| Formula | Symmetry | Theory | Remark | Energy of formation [eV per atom] |
|---|---|---|---|---|
| Ta2W | I4/mmm, no. 139 | RPA@r2SCAN | - | -0.06 |
| Ti3Se | Cmcm, no. 63 | WC | doubtful: it includes the strain energy of another functional's geometry | -0.69 |